DFT-r2SCAN gives CeMn2Al10 [Cmcm, #63] a dNN(Mn–Al) of 2.57 Å, a shortest Al–Al distance of 2.61 Å and a dNN(Ce–Al) of 3.15 Å. r2SCAN+U+rVV10 predicts that Cu2FeI4 [I-42m, #121] has a dNN(Cu–I) of 2.60 Å and a dNN(Fe–I) of 2.66 Å. DFT-r2SCAN gives CrFeIr6 [P-6m2, #187] a dNN(Fe–Ir) of 2.65 Å and a dNN(Cr–Ir) of 2.66 Å. r2SCAN+rVV10 predicts that SiCl2 [Pnma, #62] has a dNN(Si–Cl) of 2.05 Å. DFT-r2SCAN gives La2Pd3Al9 [Cmcm, #63] a dNN(Pd–Al) of 2.63 Å and a dNN(La–Al) of 3.11 Å. DFT-r2SCAN gives RbBa3BiO6 [R-3c] a dNN(Bi–O) of 2.15 Å, a dNN(Rb–O) of 2.76 Å and a dNN(Ba–O) of 2.78 Å. DFT-r2SCAN gives LaY2Ni [Pnma] a dNN(La–Ni) of 2.63 Å and a dNN(Y–Ni) of 2.80 Å. r2SCAN+rVV10 gives HgCdSe2 [Cm, #8] a dNN(Cd–Se) of 2.64 Å and a dNN(Hg–Se) of 2.66 Å.